{"formula": "Si (silicon)", "case": "Mo_Si, charge 0, spin 1, about Td symmetry, nucleus: Si with 3 Si at 2.35 Å and 1 Mo at 2.45 Å, 2.45 Å from the atom with the most spin, mean of 4 alike", "xc": "DFT-HSE06", "remark": "the isotropic part lacks core polarization", "²⁹Si a_iso [MHz]": 37.1, "axial component b of the ²⁹Si hyperfine tensor (A∥ = a + 2b) [MHz]": 2.09}